compound	symmetry	case	functional	remark	result
In-Ga-Zn oxide (amorphous, 1:3:2 metal atomic ratio)	-	Zn atom (bonded to 4 O; 3.90 Å from the defect) at an O vacancy with one H 3.9 Å away (charge -1; as H on metal; the missing O was bonded to 1 Ga and 3 Zn; the metals nearest to the vacant site are Ga at 1.6 Å, Zn at 1.6 Å, Ga at 2.0 Å, Ga at 3.2 Å and Ga at 3.3 Å)	HSE06 on r2SCAN geometries	such values missed their lab check; a learned potential made the glass; it may ionize in a larger cell; metals trap two of the electrons, and in HSE06 such forms are almost never as stable as charge +1	⁶⁷Zn NQCC (C_Q) 24.9 MHz
third activated complex of the reaction in which an aqueous HF2⁻ ion breaks the molybdenum–oxygen bond of the MoO3 model compound MoO2(OH)-OMoO2OH	-	1 further explicit water, etchant at 1 mol/L, a path on which the metal first binds the new group; at this point: Mo-O breaks and H transfer	ωB97M-V/SMD//B3LYP-D4	-	Wiberg bond order between the central Mo and the leaving O 0.13; IAO charge on the central Mo atom 1.94 e; IAO charge on the leaving O -0.74 e
amorphous indium-zinc oxide (5:1 In:Zn)	-	O atom (bonded to 3 In and 1 Zn at 1.93 to 2.31 Å), quenched structure 7, no defects	HSE06 on r2SCAN geometries	such values missed their lab check; a learned potential made the glass	¹⁷O quadrupole coupling C_Q (eQV_zz/h) 1.32 MHz
β-Si3N4(0001) surface with 6.0 NH2 and 6.0 NH groups per nm²	-	Zr atom (in a molecule with no bond to the surface; bonded to 4 N) of intact adsorbed Zr(NEtMe)4, θ = 0.67 nm⁻²	HSE06 ΔSCF on r2SCAN+rVV10 geometries	not checked against measurements; less sure for a transition metal in a compound	core-level Zr 3d5/2 binding-energy shift (relative to Zr bonded to 4 N in gaseous Zr(NEtMe)4) -0.54 eV
P monomer on Zr(0001)	-	-	r2SCAN+rVV10	not checked against measurements; the slab's magnetism may be an artefact	adatom adsorption energy E_ads (gas-phase atom as zero, negative if bound) -5.770 eV
amorphous gallium-zinc oxide (5:1 Ga:Zn)	-	Zn atom (bonded to 4 O; 3.51 Å from the defect) at interstitial H (charge -1; as H on metal; nearest metals Ga at 1.6 Å, Ga at 2.3 Å, Ga at 2.6 Å, Ga at 3.0 Å and Ga at 3.2 Å)	DFT (r2SCAN)	such values missed their lab check; a learned potential made the glass; usually not the lowest form at this charge	⁶⁷Zn NQCC (C_Q) -5.2 MHz; EFG asymmetry parameter η 0.88
elementary step CH3NC(CH)N* → CH3NCCH* + N* on the Al/Cu-terminated θ-CuAl2(101) surface	-	-	optB88-vdW//rev-vdW-DF2	not checked against measurements; the surface itself rearranges	Δ_rE for separately adsorbed species 0.46 eV
4H-CSi	P63mc, #186	Mg_{Si}–Mg_{Si}, 4H polytype, q = -1, S = 3/2, Si(h)–Si(k) pair, ≈C1 point group	r2SCAN on HSE06 geometries	such values missed their lab check; not corrected for spin contamination; values under 150 MHz may be the supercell's	spin-spin contribution to the zero-field splitting D 533 MHz; magnitude of the zero-field splitting parameter E (spin-spin contribution only) 144 MHz
bridged organosilica glass (SiCOH) with 25% CH2 and 75% O bridges (simulated as Si32C16O48H32)	-	reaction Si-O + CH3OH → Si-OCH3 + H-O of one molecule with one Si-O bond, site-averaged over 3 representative bonds	rev-vdW-DF2 on r2SCAN+rVV10 geometries	barely checked against measurements; the glass is a bond-switching model; probably about 0.2 eV too low, to judge by coupled cluster on molecules; a higher saddle may lie on the way; at some sites a higher saddle may lie on the way	ΔE‡ (relative to the separated gas molecule and glass) 1.68 eV; E_a (from the molecule's lowest state next to the bond) 2.24 eV
aqueous HF2⁻ cleaving the Si-Si bond of SiF3-SiH2PH2 (phosphorus-doped Si, cluster model)	-	with 3 extra explicit water molecules and 1 M etchant, via an associative route other than the lowest route identified	PBE0-D3(BJ)/SMD//B3LYP-D4	this method missed its lab check; rough, as a constrained structure stands in for a saddle	maximum Gibbs energy rise from the reactants or any minimum to a later transition state at 25 °C 61.4 kJ mol⁻¹
amorphous indium-zinc oxide (1:2 In:Zn)	-	O atom (bonded to 1 In and 3 Zn; 3.23 Å from the defect) at interstitial H (charge +1; as a hydroxyl; nearest metals Zn at 2.5 Å, Zn at 2.6 Å, Zn at 2.6 Å, Zn at 2.7 Å and Zn at 2.9 Å)	DFT (r2SCAN)	not checked against measurements; a learned potential made the glass; without the cell's charged background, about 0.2 eV higher per unit of positive charge; with the core hole its sign may differ	O 1s binding energy shift in the initial-state approximation, relative to the O mean in the pristine film -0.14 eV; O 1s binding energy shift in the initial-state approximation, relative to the same atom without the defect -0.02 eV
In-Ga-Zn oxide (amorphous, 10:1:1 metal atomic ratio)	-	Zn atom (bonded to 5 O; to 4 O without the defect; 3.37 Å from the defect) at an O vacancy holding two H (charge 0; as two H on metals; the missing O was bonded to 3 In and 1 Ga; nearest metals Ga at 1.8 Å, In at 2.3 Å, In at 2.4 Å, In at 2.5 Å and In at 3.6 Å)	HSE06 on r2SCAN geometries	such values missed their lab check; a learned potential made the glass; includes a lasting rearrangement of the glass	⁶⁷Zn NQCC (C_Q) 12.7 MHz
chd adsorbed on Ir(111) precovered with 2.5 Me-amd per nm²	-	1.61 nm² cell, Me-amd: N,N'-dimethylacetamidinate, chd: 1,3-cyclohexadiene	rev-vdW-DF2	-	net atoms-in-molecules (AIM) charge of the adsorbate -0.26 e; work function change upon adsorption, ΔΦ -0.11 eV; highest unscaled harmonic adsorbate frequency ω_max 3056 cm⁻¹
Mg-substituted AlSb (F-43m, 3.12% Mg occupancy on the Al site, 5.4×10²⁰ cm⁻³)	-	periodic dopants (q = 0), undoped r2SCAN+rVV10 cell	DFT (r2SCAN)	the same calculation in HSE06 missed its lab check	change in conductivity effective mass on including SOC (pristine host, rigid-band model, same hole density) 23 %
amorphous gallium-zinc oxide (2:1 Ga:Zn)	-	O atom (bonded to 3 Ga; 2.64 Å from the defect) at an O vacancy holding one H (charge -1; as H on metal; the missing O was bonded to 2 Ga and 2 Zn; nearest metals Ga at 1.8 Å, Zn at 2.1 Å, Zn at 2.1 Å, Ga at 2.4 Å and Ga at 3.3 Å)	LAK on r2SCAN geometries	such values missed their lab check; a learned potential made the glass; metals trap two of the electrons; includes a lasting rearrangement of the glass	¹⁷O quadrupole coupling C_Q (eQV_zz/h) 4.78 MHz
monoclinic HfO2, space group P21/c, with Ba on 6.25% and W on 6.25% of cation sites	-	no applied stress, one SQS realization with cell contents Hf28Ba2W2O64	DFT (r2SCAN)	not checked against measurements	one third of the trace of the optical dielectric tensor 4.60